Simulation summary

- Ta5W3 in P4/mmm: DFT-r2SCAN magnetic moment per atom 0.00 μB per atom
- TmCu2Ge2 in I4/mmm: DFT-r2SCAN (remark: 4f moments left out) magnetic moment per atom 0.00 μB per atom
- BaNd2O4 in Pnma, No. 62: DFT-r2SCAN (remark: 4f moments left out) magnetic moment per atom 0.00 μB per atom
- HoNi3Be2 in P6/mmm: DFT-r2SCAN (remark: 4f moments left out) magnetic moment per atom 0.00 μB per atom
- Cd3Te2S in Cc, No. 9: HSE06+D3 magnetic moment per atom 0.00 μB per atom
- TmBi2O4Cl in P4/mmm, No. 123: optB86b-vdW (remark: 4f moments left out) magnetic moment per atom 0.00 μB per atom
- C15 ScAl2: DFT-r2SCAN magnetic moment per atom 0.00 μB per atom
- CaZrSi2O7 in C2: DFT-r2SCAN magnetic moment per atom 0.00 μB per atom
- CuAlSeS in I212121, No. 24: r2SCAN+rVV10 magnetic moment per atom 0.00 μB per atom
- CuNiS2 in P3m1: r2SCAN+rVV10 magnetic moment per atom 0.26 μB per atom
- Li3CaGa2 in C2/m, No. 12: DFT-PBEsol magnetic moment per atom 0.00 μB per atom
- Y2Pd7Al12 in P-6, No. 174: DFT-r2SCAN magnetic moment per atom 0.00 μB per atom
- YRhSn in P-62m, No. 189: DFT-r2SCAN magnetic moment per atom 0.00 μB per atom
- HgSnS3 in P21/m: r2SCAN+rVV10 magnetic moment per atom 0.00 μB per atom
- kesterite Ag2ZnGeS4: HSE06+D3 magnetic moment per atom 0.00 μB per atom
- NaZnAl in Pnma: DFT-PBEsol magnetic moment per atom 0.00 μB per atom